{"formula": "4H-silicon carbide", "sg": "P63mc", "case": "Ru in an interstitial position, 4H polytype, charge +1, spin 1/2, about Cs symmetry, nucleus: Si with 4 C at 1.86 to 1.93 Å and 1 Ru at 2.63 Å, 2.63 Å from the atom with the most spin", "xc": "HSE06", "net spin on the atom (in its Voronoi cell) [electrons]": 0.008, "net s spin on the atom (in its PAW sphere) [electrons]": 0.004, "net p spin on the atom (in its PAW sphere) [electrons]": 0.003}
{"formula": "ferroelectric orthorhombic hafnium oxide", "case": "substitutional Ta impurity at the Hf site, charge 0, spin 1/2, about C1 symmetry, nucleus: Hf with 7 O at 2.04 to 2.25 Å, 3.52 Å from the atom with the most spin", "xc": "HSE06", "remark": "the electron may be partly the host's own", "net spin on the atom (in its Voronoi cell) [electrons]": 0.002, "net d spin on the atom (in its PAW sphere) [electrons]": 0.001}